DFT results

When an isolated slab with 4 metal-atom layers built from bulk ferroelectric Pca21 Hf0.5Zr0.5O2 in the (101) orientation (polarization along c, alternating Hf and Zr planes, 1 F⁻ adsorbed on the positive surface and as many O replaced by F on the negative surface per 37 Å² cell) is calculated with r2SCAN+rVV10 (remark: not checked against measurements; the k-mesh can miss a band edge), the Eea relative to the bulk conduction-band edge (positively polarised face) is 2.71 eV and the EA (bulk band edge, negative polar face) is 3.64 eV. When an isolated slab with 4 metal-atom layers built from bulk ferroelectric Pca21 HfO2 in the (110) orientation (polar c axis, bare surfaces) is calculated with HSE06 on r2SCAN+rVV10 geometries (remark: not checked against measurements; the k-mesh can miss a band edge), the electron affinity from the bulk CBM, averaged over both surfaces is 0.76 eV.